Calculated properties

Cu₂InGaS₄ (space group I4̄, no. 82), +0.75% uniaxial strain along [110]; r2SCAN; total energy per atom referenced to zero strain: 0.308 meV atom⁻¹; σ_uniaxial (tensile > 0): 0.658 GPa
BeHgS₂ (space group Pmc2₁, no. 26); r2SCAN+SOC; mh* (harmonic average over directions): 0.519 mₑ
Y₂Tl₂TeS₃ (space group Cm, no. 8); PBEsol; volume per atom: 27 Å3/atom
PdNiO₂ (space group R3̄m, no. 166), +0.5% biaxial strain in the (0001) plane; MACE-MPA-0 (machine-learned potential); total energy per atom referenced to zero strain: 0.297 meV atom⁻¹; mean biaxial stress (tension positive): 0.839 GPa
YSc3Ag6 (space group Amm2); r2SCAN; crystallographic density Dx: 7.241 g/cm3; ⟨dNN⟩: 2.919 Å; unit-cell parameter a: 5.006 Å; b-axis length: 5.011 Å; lattice parameter c: 15.93 Å; mean Sc–neighbor distance (14 nearest neighbors): 3.166 Å
Ag2CdGeTe3Se (space group Cm); HSE06 (remark: doubtful: it includes the strain energy of another functional's geometry); energy of mixing ΔE_mix (reference states: Ag₂CdGeTe₄ and Ag₂CdGeSe₄, both in space group I4̄2m): 6.698 meV atom⁻¹
Ca₃AlN₃ (space group P4/mmm, no. 123); LDA (remark: doubtful: it includes the strain energy of another functional's geometry); formation energy from the elements: -1.0 eV per atom
ZrSnO₄ (space group I4̄m2, no. 119); rigid-ion Morse (force field); volume per atom: 14 Å3/atom